| formula | space group | method | mean spacing of the layers [Å] |
|---|---|---|---|
| Sn4Se3S5 | Cm | PBE+D3(BJ) | 5.900 |
| monoclinic MoReS4 | C2/m | PBE+D3(BJ) | 6.022 |
| WMoTe4 | C2/m | PBE+D3(BJ) | 6.850 |
| Pt5S2Se8 | C2/m | PBE+D3(BJ) | 4.824 |
| monoclinic LuTaS2Se2 | Pm | PBE+D3(BJ) | 5.811 |
| monoclinic ordered Zr0.5Ti0.5Se2 | P2/m | PBE+D3(BJ) | 5.911 |
| monoclinic NbOBrI | C2 | PBE+D3(BJ) | 7.181 |
| monoclinic Mo3ReS5Te3 | Cm | PBE+D3(BJ) | 6.416 |
| monoclinic In2Ga2SSe3 | Cm | r2SCAN+D3(BJ) | 8.182 |
| HfZrS2Te2 | Pm | PBE+D3(BJ) | 6.215 |
| orpiment (arsenious sulfide) | - | r2SCAN+D3(BJ) | 4.804 |
| monoclinic ordered InSe0.5S0.5 | Cm | PBE+D3(BJ) | 8.201 |
| monoclinic ordered SnS0.5Se1.5 | Pm | PBE+D3(BJ) | 5.961 |
| monoclinic WMo2S6 | Cm | PBE+D3(BJ) | 6.009 |
| BiSbTe3 | Cm | PBE+D3(BJ) | 10.04 |
| monoclinic HfTaTe4 | P2/m | rev-vdW-DF2 | 6.744 |
| HfSn3S8 | C2/m | r2SCAN+D3(BJ) | 5.943 |
| WSSe | Pm | PBE+D3(BJ) | 6.246 |
| monoclinic ordered Sb2Se1.5Te1.5 | Cm | r2SCAN+D3(BJ) | 10.04 |